Computed values

hafnium gallium boride (Hf6Ga2B) (space group P-62m, hexagonal)
functional: r²SCAN
CIELAB lightness: 80
a* value: 0.00
yellowness (b*): 8
CIE 1976 a,b chroma: 8

bismuth iron indium oxide (Bi2FeInO6) (space group R3, rhombohedral)
functional: r2SCAN+U
electron density-of-states effective mass: 12 m_0
CB effective density of states at 300 K: 1e+21 cm^-3
energy offset of the next same-spin conduction band: 0.02 eV
m_h*: 3.5 m_0
density-of-states mass m_d* for holes: 8.9 m_0
VB effective density of states at 300 K: 6.7e+20 cm^-3

yttrium platinum gallium boride (Y3Pt9GaB2) (space group P-3m1, trigonal)
functional: r²SCAN
computed E_g: 0.00 eV

cesium protactinium neptunium selenide (Cs2PaNpSe6) (space group Fm-3m, cubic)
functional: r2SCAN+rVV10
Pa 6d partial density of states at the Fermi level per eV per Pa atom: 0.009
Pa 5f partial density of states at the Fermi level per eV per Pa atom: 0.19
Np 6d partial density of states at the Fermi level per eV per Np atom: 0.030
Np 5f partial density of states at the Fermi level per eV per Np atom: 1.02
Se 4p partial density of states at the Fermi level per eV per Se atom: 0.83

Ca3ZnAl3 intermetallic (space group C2/m, monoclinic)
functional: r²SCAN
ε_2^inter(0.5 eV): 57
ε_2^inter(0.75 eV): 30
ε_2^inter(1 eV): 25
ε_2^inter(1.25 eV): 30
ε_2^inter(1.5 eV): 25
ε_2^inter(2 eV): 15

ZnH2P2O7 (space group C2/c, monoclinic)
functional: r²SCAN
V_zz(Zn): 6.28 ×10²¹ V/m²
Zn quadrupolar asymmetry parameter η_Q: 0.49
absolute value of the nuclear quadrupole coupling constant of zinc: 18.5 MHz
position of the highest-frequency peak in the zinc NQR spectrum: 5.33 MHz
V_zz(H): 2.43 ×10²¹ V/m²
H quadrupolar asymmetry parameter η_Q: 0.13

ZrCo2Cu intermetallic (space group P4/mmm, tetragonal)
functional: r²SCAN
reflectance at 450 nm: 60 %
reflectance at 550 nm: 63 %
reflectance at 633 nm: 61 %
reflectance at 650 nm: 61 %

Ba2PtIrN2 (space group Pmmm), 193Ir Mössbauer spectrum
functional: r²SCAN
Ir IS vs. Ir metal: 1.85 mm/s